Computed values

| Compound | System | Theory | Remark | Internuclear distance r(S–S), attacked atom to leaving atom [Å] | S–F distance (attacked atom to the molecule's F) [Å] | F–H distance (F from the molecule, H the transferred atom) [Å] | Leaving S–transferred H separation [Å] |
|---|---|---|---|---|---|---|---|
| GeS2 in the amorphous state | reaction S-S + HF → S-F + H-S of one molecule with one S-S bond, at one 2.02 Å bond picked for a low product and as typical, with the attacked S bonded to 1 S and 1 Ge, and the leaving S to 1 S and 1 Ge at an angle of 105° to the bond, in the product | r²SCAN+rVV10 | a learned potential made the glass | 2.62 | 1.70 | 4.52 | 1.36 |